compound & symmetry & system & experiment & theory & result \\
\hline
monoclinic Ti4TaW3C4 & Cm & - & - & DFT (r2SCAN) & ΔE_f -0.50 eV per atom \\
monoclinic MnFe2Al2O7 & Cc & - & - & DFT (r2SCAN) & magnetization M 0.00 μB/atom \\
Hf2VSe6 & - & sheet & - & PW91 & electronic density of states near the Fermi level (within about 0.2 eV) 0.530 states/eV per atom; spin polarization near E_F 83.15 %; largest atomic spin magnetic moment 1.219 μB \\
cubic Ni & Fm-3m & - & bulk modulus = 177 GPa (polycrystal, 293 K, soft) & DFT-PBEsol & K_0 228 GPa \\